Computed values

Q: What does DFT (LDA) give for the barium rhodium bismuth oxide Ba3Rh2BiO9 (P-3m1)?
A: The theoretical largest spacing between adjacent energy levels near the Fermi level is 0.467 eV and the theoretical energy gap between occupied and unoccupied states is 0.000 eV.

Q: What does DFT (r2SCAN) give for a neutral vacancy on the In sublattice (V(In)) (next to 12 Cu, 1 In and 3 Sn) in intermetallic Cu8In3Sn (Cm) (36-atom cell, μi = μi(pure element))?
A: The E_f is 0.42 eV.

Q: What does DFT (r2SCAN) give for Sr substituting for Y in YB2C2 (I4/mcm) (1 in 8)?
A: The near-Fermi-level density of states (DOS, window half-width ≈ 0.4 eV) is 0.158 states/eV per atom.

Task: estimate the r2SCAN+SOC result for the (110) facet of intermetallic Ta3Mo (Imma) (film thickness 7.9 Å) (remark: doubtful: it includes the strain energy of another functional's geometry).
Answer: surface energy per unit area 3.02 J/m2